When the P knock-on in GaP (gallium phosphide) in F-43m (144-atom simulation box at 0 K, 4 bonded Ga neighbours, knock-on along [1 0.08 0.09] at 55° to the direction towards one of them, Ga atom 4.3 Å forward along the recoil axis and 1.4 Å off it) is calculated with r2SCAN molecular dynamics (remark: not checked against measurements), the energy stored in the relaxed damage (after a recoil of 15.7 eV) is 7.65 eV and the energy stored in the relaxed damage (after a recoil of 17.2 eV) is 7.66 eV.

When an O atom (bonded to 1 In and 3 Zn; 3.33 Å from the defect) at interstitial H (charge +1; as a hydroxyl; nearest metals Zn at 2.5 Å, In at 2.6 Å, Zn at 2.7 Å, Ga at 2.9 Å and Zn at 2.9 Å) in In-Ga-Zn oxide (amorphous, 2:1:1 metal atomic ratio) is calculated with r²SCAN (remark: such values missed their lab check; a learned potential made the glass; includes a lasting rearrangement of the glass), the quadrupole coupling C_Q of ¹⁷O is -1.25 MHz and the field-gradient asymmetry η is 0.22.